Relaxed structures from a DFT study of the aqueous equilibrium [Sc(C2H5O7P2)(H2O)4] ⇌ [Sc(C2H5O7P2)(OH)(H2O)3]⁻ + H⁺; ligand, in any protonation state: 1-hydroxyethane-1,1-diphosphonate

They can include metastable forms and fragments. Learned potentials proposed many of the starting structures.

A dissolved species (2 C, 17 H, 13 O, 2 P and 1 Sc atoms, singlet), relaxed in B3LYP-D4 in a continuum of water:
35
pbc="F F F"
Sc -0.653 0.398 1.111
O 1.311 0.361 0.49
P 1.998 0.316 -0.904
O 3.485 0.115 -0.796
O 1.541 1.531 -1.73
C 1.247 -1.171 -1.755
C 1.994 -1.511 -3.044
O 1.254 -2.306 -0.861
P -0.539 -0.829 -2.089
O -1.16 -0.407 -0.758
O -1.23 -1.948 -2.792
O -0.474 0.442 -3.062
H 3.028 -1.802 -2.804
H 2.031 -0.647 -3.722
H 1.505 -2.347 -3.566
O 0.676 0.074 3.029
O -0.454 2.326 -0.151
O -0.301 -1.86 1.32
O -2.016 -0.307 2.833
O -0.911 2.236 2.445
O -2.856 0.992 0.694
H 2.174 -2.552 -0.669
H 0.231 1.068 -2.723
H 1.579 0.165 2.681
H 0.601 0.734 3.736
H 0.285 2.185 -0.807
H -1.238 2.546 -0.676
H 0.165 -2.083 2.14
H 0.306 -2.126 0.584
H -1.738 -1.083 3.345
H -2.926 -0.487 2.547
H -1.488 2.129 3.218
H -1.214 3.034 1.985
H -3.041 0.962 -0.258
H -3.177 1.853 1.007

A dissolved species (2 C, 15 H, 12 O, 2 P and 1 Sc atoms, singlet), relaxed in B3LYP-D4 in a continuum of water:
32
pbc="F F F"
Sc 0.763 0.396 -0.979
O -2.479 1.34 0.351
P -2.298 -0.164 0.069
O -1.137 -0.343 -0.957
O -3.547 -0.904 -0.32
C -1.639 -0.922 1.638
C -1.139 -2.352 1.405
O -2.671 -0.895 2.638
P -0.272 0.138 2.264
O 0.695 0.284 1.084
O -0.974 1.555 2.528
O 0.333 -0.35 3.536
H -1.949 -2.969 0.988
H -0.816 -2.797 2.358
H -0.294 -2.371 0.703
O 2.513 -0.937 -0.585
O 0.677 -1.194 -2.601
O -0.39 2.272 -0.934
O 2.315 1.966 -0.328
O 1.483 1.334 -2.873
H -3.444 -1.367 2.285
H -1.604 1.738 1.771
H 3.103 -1.217 -1.304
H 3.089 -0.686 0.155
H 1.459 -1.661 -2.938
H 0.013 -1.875 -2.406
H -1.249 2.096 -0.443
H 0.037 3.031 -0.509
H 2.457 1.93 0.632
H 3.199 1.911 -0.726
H 1.843 0.819 -3.612
H 1.924 2.198 -2.892

A dissolved species (2 C, 13 H, 11 O, 2 P and 1 Sc atoms, singlet), relaxed in B3LYP-D4 in a continuum of water:
29
pbc="F F F"
Sc -0.199 -0.218 -1.283
O 0.824 1.505 -0.519
P -0.136 1.732 0.685
O -0.414 3.142 1.082
O -1.349 0.859 0.243
C 0.691 0.764 2.05
C 0.284 1.231 3.442
O 2.114 0.926 1.925
P 0.302 -1.036 1.809
O 0.499 -1.327 0.307
O -1.271 -1.16 2.124
O 1.05 -1.918 2.744
H -0.804 1.165 3.578
H 0.589 2.278 3.583
H 0.77 0.615 4.214
O -2.261 -1.052 -1.334
O -0.094 -2.148 -2.468
O -0.933 0.846 -3.058
O 1.775 -0.135 -2.317
H 2.335 0.921 0.977
H -1.761 -0.54 1.537
H -2.831 -0.862 -0.571
H -2.382 -1.988 -1.557
H 0.484 -2.832 -2.091
H 0.151 -2.086 -3.406
H -1.762 0.609 -3.504
H -0.337 1.201 -3.736
H 2.253 -0.937 -2.581
H 2.416 0.444 -1.874

A dissolved species (2 C, 13 H, 11 O, 2 P and 1 Sc atoms, singlet), relaxed in B3LYP-D4 in a continuum of water:
29
pbc="F F F"
Sc -1.144 -0.595 1.261
O -1.546 0.745 -0.248
P -1.059 1.29 -1.593
O -1.512 0.275 -2.749
O -1.505 2.66 -1.955
C 0.785 1.12 -1.555
C 1.398 2.148 -0.601
O 1.233 1.311 -2.9
P 1.16 -0.615 -1.032
O 0.857 -0.734 0.453
O 0.411 -1.57 -1.924
O 2.722 -0.83 -1.297
H 1.19 3.163 -0.97
H 0.989 2.049 0.412
H 2.49 2.011 -0.551
O -0.346 -2.187 2.586
O -0.289 0.951 2.569
O -2.814 -0.634 2.214
O -1.622 -2.193 -0.197
H -1.679 -3.105 0.129
H -3.285 -0.995 2.974
H 0.609 -2.358 2.611
H -0.567 1.025 3.496
H 2.203 1.357 -2.903
H 0.666 1.125 2.55
H -1.038 -0.587 -2.666
H 3.313 -0.358 -0.684
H -0.954 -2.192 -0.928
H -0.666 -2.276 3.498

A dissolved species with 12 outer waters (2 C, 37 H, 23 O, 2 P and 1 Sc atoms, singlet), relaxed in B3LYP-D4 in a continuum of water:
65
pbc="F F F"
Sc 0.557 -0.469 -0.324
O 1.376 1.471 0.312
P 0.254 1.813 1.317
O -0.202 3.243 1.355
O -0.828 0.761 0.944
C 0.95 1.241 2.942
C 0.26 1.876 4.143
O 2.343 1.579 2.993
P 0.798 -0.609 2.957
O 1.189 -1.101 1.561
O -0.777 -0.878 3.169
O 1.534 -1.248 4.089
H -0.824 1.704 4.111
H 0.441 2.96 4.137
H 0.654 1.457 5.082
O -1.447 -1.466 -0.482
O 1.037 -2.57 -0.841
O -0.28 0.53 -2.108
O 2.406 -0.312 -1.441
H 2.737 1.404 2.121
H -1.275 -0.406 2.466
H -2.207 -0.864 -0.512
H -1.523 -2.079 -1.261
H 1.023 -3.21 -0.069
H 0.433 -2.962 -1.509
H -1.224 0.832 -2.009
H 0.199 1.337 -2.44
H 2.507 -0.836 -2.283
H 2.754 0.598 -1.61
O 2.535 -1.721 -3.725
H 3.117 -1.328 -4.394
H 1.618 -1.566 -4.055
O -2.875 3.598 2.136
H -1.922 3.525 1.909
H -3.258 2.792 1.736
O -1.656 -3.262 1.735
H -1.426 -2.655 2.462
H -1.657 -2.672 0.953
O -2.718 1.602 -1.796
H -3.158 1.38 -0.937
H -3.401 1.545 -2.48
O 2.449 -3.751 3.381
H 2.173 -2.845 3.666
H 3.384 -3.663 3.144
O 0.766 2.888 -2.893
H 0.587 3.171 -3.802
H 0.117 3.379 -2.318
O 3.124 2.345 -1.535
H 2.608 2.252 -0.703
H 2.435 2.656 -2.161
O -0.127 -1.243 -4.216
H -0.503 -0.893 -5.038
H -0.24 -0.536 -3.536
O 0.856 -4.322 1.162
H 1.441 -4.117 1.93
H -0.045 -4.043 1.447
O -1.121 3.895 -1.232
H -0.803 3.727 -0.316
H -1.763 3.175 -1.408
O -3.447 1.143 0.767
H -3.936 0.375 1.099
H -2.485 0.946 0.923
O -1.087 -3.123 -2.537
H -1.59 -3.885 -2.858
H -0.858 -2.565 -3.32

A dissolved species with 12 outer waters (2 C, 41 H, 25 O, 2 P and 1 Sc atoms, singlet), relaxed in B3LYP-D4 in a continuum of water:
71
pbc="F F F"
Sc -0.629 0.765 0.875
O 1.286 0.719 0.031
P 1.818 0.377 -1.375
O 3.343 0.307 -1.373
O 1.224 1.305 -2.435
C 1.167 -1.326 -1.775
C 1.813 -1.892 -3.041
O 1.364 -2.218 -0.664
P -0.662 -1.183 -1.952
O -1.18 -0.458 -0.724
O -1.325 -2.503 -2.207
O -0.845 -0.238 -3.234
H 2.889 -2.042 -2.872
H 1.692 -1.209 -3.893
H 1.362 -2.861 -3.299
O 0.746 1.175 2.703
O -0.683 2.391 -0.848
O 0.017 -1.351 1.488
O -1.931 0.194 2.687
O -0.987 2.862 1.725
O -2.92 1.124 0.422
H 2.333 -2.285 -0.465
H -0.179 0.504 -3.172
H 1.692 0.861 2.698
H 0.78 2.141 2.794
H 0.03 2.153 -1.492
H -1.509 2.329 -1.375
H 0.542 -1.53 2.307
H 0.584 -1.693 0.749
H -1.464 -0.14 3.486
H -2.607 -0.484 2.426
H -1.753 2.939 2.35
H -1.17 3.446 0.973
H -3.084 1.308 -0.535
H -3.339 1.843 0.919
O -2.965 1.677 -2.227
H -2.526 1.012 -2.785
H -3.623 2.148 -2.794
O -0.248 -0.234 4.83
H -0.443 0.184 5.682
H 0.189 0.454 4.278
O 4.659 1.26 0.778
H 4.187 0.951 -0.04
H 5.553 0.895 0.705
O 3.266 0.261 2.854
H 3.812 0.587 2.086
H 3.693 0.627 3.644
O -1.96 -3.237 0.553
H -1.817 -3.103 -0.407
H -1.267 -2.682 0.968
O -3.801 -1.37 1.484
H -3.238 -2.077 1.088
H -3.709 -0.61 0.875
O 4.053 -2.072 -0.188
H 3.977 -1.179 -0.603
H 4.206 -1.892 0.753
O -1.152 -3.849 -4.586
H -1.225 -3.352 -3.736
H -2.066 -3.964 -4.882
O -4.792 2.979 -3.794
H -5.708 2.783 -3.539
H -4.725 3.946 -3.734
O -3.007 2.592 3.489
H -2.815 1.646 3.293
H -3.902 2.749 3.153
O 1.637 -1.924 3.618
H 2.316 -1.262 3.369
H 1.087 -1.467 4.287
O 4.748 0.427 -3.697
H 4.221 0.401 -2.86
H 4.968 1.362 -3.818
